DFT results

Compound & Symmetry & Case & expt. & Method & Remark & Result \\
\hline
K$_{2}$LiInBr$_{2}$Cl$_{4}$ & P1 & - & - & r2SCAN0 & - & calculated E$_{g}$ (direct) 5.615 eV \\
CdZn$_{5}$Te$_{6}$ & Pmm2 & - & - & M08-HX & - & calculated E$_{g}$ (direct) 4.681 eV \\
Ag$_{2}$CdZrS$_{4}$ & I-42m & -1% biaxial strain parallel to (100) & - & HSE06 & - & calculated E$_{g}$ (direct) 2.532 eV; strain energy per atom 0.609 meV per atom; mean biaxial stress (tension positive) -0.387 GPa \\
chalcopyrite zinc silicon diphosphide & I-42d & P = 5 GPa & ZnSiP2 (I-42d) at ambient pressure: smallest direct gap = 3.03 eV (80 K, thermoreflection) & LDA & - & calculated E$_{g}$ (direct) 1.150 eV \\
Ti$_{2}$Ni$_{2}$GeSi & R3m & using the Ti$_{2}$Pt$_{2}$GeSi cell parameters & - & HSE06 & - & calculated E$_{g}$ (direct) 1.340 eV \\
NaCu$_{2}$VSe$_{4}$ & P-42m & - & - & r2SCANh & - & calculated E$_{g}$ (direct) 1.747 eV \\
SnSi$_{5}$C$_{6}$ & Pmm2 & - & - & TASK & - & calculated E$_{g}$ (direct) 1.584 eV \\
Cs$_{2}$GeCl$_{2}$I$_{2}$ & I4/mmm & using the Cs$_{2}$SnCl$_{2}$I$_{2}$ cell parameters & - & HSE06 & - & calculated E$_{g}$ (direct) 2.424 eV \\
zinc blende gallium monoarsenide & F-43m & - & band gap = 1.4 eV (cubic, 298 K) & ωB97X & - & calculated E$_{g}$ (direct) 5.474 eV \\
In4GaAs2P3 & R3m & - & - & TPSS & doubtful: the gap is so narrow that the bands may be crossed or inverted & calculated E$_{g}$ (direct) 0.061 eV \\
HfZr2TiO8 & Pm & +1% biaxial strain in the (001) plane & - & HSE06 & - & calculated E$_{g}$ (direct) 5.228 eV \\
LiTiRuAs & F-43m & - & - & PBEsol & - & calculated E$_{g}$ (direct) 1.466 eV \\
Li$_{2}$ZnThTe$_{4}$ & P2/m & - & - & HSE06 & - & calculated E$_{g}$ (direct) 1.300 eV; reciprocal of the direction-averaged inverse hole effective mass 0.455 m₀ \\
B3 aluminium antimonide & - & sheared by +1.5% between the [110] and [001] axes & AlSb (F-43m): smallest direct gap = 2.22 eV (single crystal, 300 K, p-type, electroreflectance) & DSH & - & calculated E$_{g}$ (direct) 2.252 eV \\
CZSiS & Pc & -1.2% biaxial strain parallel to (100) & unstrained Cu2ZnSiS4 (wurtz-stannite, Pmn21): smallest direct gap = 3.48 eV (single crystal, E parallel to c, extrapolated to 0 K, piezoreflectance) & DD-r2SCANH & - & calculated E$_{g}$ (direct) 3.310 eV \\
La$_{2}$Zn$_{2}$PSbO$_{2}$ & P4mm & -1.5% uniaxial strain parallel to [100] & - & sX-LDA & - & calculated E$_{g}$ (direct) 0.595 eV \\
Li$_{4}$CuNBrCl & Imm2 & -0.5% biaxial strain parallel to (010) & - & PBEsol & - & calculated E$_{g}$ (direct) 1.048 eV \\
Sr3SiO5 & P-43m & on the lattice of Ba3SiO5 & - & evGW0@r2SCAN & - & calculated E$_{g}$ (direct) 4.749 eV \\
MgHg3Te4 & P-4m2 & - & - & WC & doubtful: the gap is so narrow that the bands may be crossed or inverted & calculated E$_{g}$ (direct) 0.105 eV \\
Be2Cd3STe4 & R3m & - & - & HSE06 & - & calculated E$_{g}$ (direct) 1.373 eV \\
indium orthoniobate & Cmmm & - & - & r2SCAN+D3(BJ) & - & calculated E$_{g}$ (direct) 2.550 eV \\
In2GaAlO6 & P-6m2 & - & - & PBE0 & - & calculated E$_{g}$ (direct) 4.538 eV \\
Ba$_{2}$MgTe$_{2}$Cl$_{2}$ & I4/mmm & - & - & GW (G0W0 from HSE06) & - & calculated E$_{g}$ (direct) 3.441 eV \\
BeZnTe$_{2}$ & P-4m2 & -0.8% uniaxial strain parallel to [110] & - & HSE12s & - & calculated E$_{g}$ (direct) 2.776 eV \\